{"compound": "polar orthorhombic (space group No. 29) HfO2 co-substituted with Y (6.25% of cation sites) and Ce (3.12% of cation sites) plus compensating O-site vacancies (1.56% of O sites)", "system": "fully relaxed (zero stress), one Hf29Y2CeO63 SQS realization, single ferroelectric domain, Voigt axes 1 ∥ long lattice vector and 3 ∥ P counted from fluorite", "method": "HSE06 hybrid DFT", "remark": "not checked against measurements", "C11 [GPa]": 354, "C22 [GPa]": 399, "C33 [GPa]": 398, "C23 [GPa]": 129, "C13 [GPa]": 107, "C12 [GPa]": 137}
{"compound": "Hf0.5Zr0.5O2 (polar orthorhombic Pca2₁) doped with Li on 6.25% of the cation sublattice and charge-balanced by vacancies on 4.69% of O sites", "system": "fully relaxed (zero stress), one Hf15Zr15Li2O61 SQS realization, single ferroelectric domain, Voigt axes 1 ∥ long lattice vector and 3 ∥ P counted from fluorite", "method": "r2SCAN meta-GGA", "remark": "not checked against measurements; the polar phase is strongly distorted", "C11 [GPa]": 281, "C22 [GPa]": 372, "C33 [GPa]": 385, "C23 [GPa]": 126, "C13 [GPa]": 90, "C12 [GPa]": 121}
{"compound": "polar Pca2₁ phase of ZrO2 with 6.25 cat.% Mg and 12.5 cat.% Nb", "system": "fully relaxed (zero stress), one Zr26Nb4Mg2O64 SQS realization, single ferroelectric domain, Voigt axes 1 ∥ long lattice vector and 3 ∥ P counted from fluorite", "method": "DFT-LDA", "remark": "not checked against measurements", "C11 [GPa]": 371, "C22 [GPa]": 375, "C33 [GPa]": 362, "C23 [GPa]": 125, "C13 [GPa]": 113, "C12 [GPa]": 150}
{"compound": "aluminum-substituted ZrO2 in the ferroelectric o-phase (Pca21) with a cation doping level of 6.25%, a compensating vacancy concentration of 1.56% of O sites and sequential dopant filling of adjacent (001) cation layers", "system": "at zero stress, Zr30Al2O63 supercell without domain walls, tensor axes: 1 long axis, 3 along P (P = 0 in fluorite)", "method": "r2SCAN+rVV10", "remark": "not checked against measurements", "C11 [GPa]": 325, "C22 [GPa]": 380, "C33 [GPa]": 379, "C23 [GPa]": 127, "C13 [GPa]": 97, "C12 [GPa]": 128}
{"compound": "polar Pca2₁ ZrO2 with cation-site Sc and anion-site H fractions of 6.25% and 3.12% respectively", "system": "fully relaxed (zero stress), one Zr30Sc2O62H2 SQS realization, single ferroelectric domain, Voigt axes 1 ∥ long lattice vector and 3 ∥ P counted from fluorite", "method": "DFT (PBEsol)", "remark": "not checked against measurements", "C11 [GPa]": 357, "C22 [GPa]": 364, "C33 [GPa]": 361, "C23 [GPa]": 124, "C13 [GPa]": 110, "C12 [GPa]": 141}
{"compound": "polar orthorhombic (Pca21) HfO2 with Ho on 12.5% of the cation sites and compensating vacancies on 3.12% of the O sites", "system": "stress-free, one quasi-random Hf28Ho4O62 cell, single domain, axis 1 the long one and 3 along the polarization as counted from fluorite", "method": "r2SCAN meta-GGA", "remark": "not checked against measurements", "C11 [GPa]": 339, "C22 [GPa]": 383, "C33 [GPa]": 388, "C23 [GPa]": 131, "C13 [GPa]": 110, "C12 [GPa]": 141}
{"compound": "wurtzite ZnS with 33.3% Cd on the cation sublattice", "system": "zero pressure, one Zn32Cd16S48 SQS, single-domain state", "method": "DFT (PBEsol)", "remark": "not checked against measurements", "C11 [GPa]": 109, "C12 [GPa]": 56, "C13 [GPa]": 46, "C33 [GPa]": 127, "C44 [GPa]": 23}
{"compound": "Hf0.5Zr0.5O2 (polar orthorhombic Pca2₁) doped with Ba on 6.25% of the cation sublattice and charge-balanced by vacancies on 3.12% of O sites", "system": "(111) layer strained biaxially by 0%, random alloy modelled by a single Hf15Zr15Ba2O62 SQS, no domain walls, long axis as 1 and polarization direction as 3, fluorite taken as the nonpolar reference", "method": "DFT-LDA", "remark": "not checked against measurements", "C11 [GPa]": 372, "C22 [GPa]": 328, "C33 [GPa]": 332, "C23 [GPa]": 109, "C13 [GPa]": 118, "C12 [GPa]": 144}
{"compound": "wurtzite-structure Zn0.67Mg0.33O with 8.33% cation-site occupancy by scandium and 4.17% charge-compensating metal-site vacancies", "system": "zero pressure, one Zn26Mg16Sc4O48 SQS, single-domain state", "method": "HSE06 hybrid DFT", "remark": "not checked against measurements", "C11 [GPa]": 192, "C12 [GPa]": 109, "C13 [GPa]": 95, "C33 [GPa]": 131, "C44 [GPa]": 47}
{"compound": "polar orthorhombic (Pca21) HfO2 with V on 12.5% of the cation sites and N on 6.25% of the anion sites", "system": "stress-free, one quasi-random Hf28V4O60N4 cell, single domain, axis 1 the long one and 3 along the polarization as counted from fluorite", "method": "HSE06 hybrid DFT", "remark": "not checked against measurements", "C11 [GPa]": 197, "C22 [GPa]": 380, "C33 [GPa]": 342, "C23 [GPa]": 129, "C13 [GPa]": 33, "C12 [GPa]": 106}
{"compound": "polar Pca2₁ ZrO2 with cation-site Sc and anion-site H fractions of 3.12% and 1.56% respectively", "system": "fully relaxed (zero stress), one Zr31ScO63H SQS realization, single ferroelectric domain, Voigt axes 1 ∥ long lattice vector and 3 ∥ P counted from fluorite", "method": "DFT (PBEsol)", "remark": "not checked against measurements", "C11 [GPa]": 363, "C22 [GPa]": 370, "C33 [GPa]": 362, "C23 [GPa]": 125, "C13 [GPa]": 111, "C12 [GPa]": 144}
{"compound": "polar orthorhombic (space group No. 29) Hf0.5Zr0.5O2 co-substituted with La (6.25% of cation sites) and Y (6.25% of cation sites) plus compensating O-site vacancies (3.12% of O sites)", "system": "fully relaxed (zero stress), one Hf14Zr14La2Y2O62 SQS realization, single ferroelectric domain, Voigt axes 1 ∥ long lattice vector and 3 ∥ P counted from fluorite", "method": "r2SCAN meta-GGA", "remark": "not checked against measurements", "C11 [GPa]": 313, "C22 [GPa]": 362, "C33 [GPa]": 369, "C23 [GPa]": 130, "C13 [GPa]": 110, "C12 [GPa]": 130}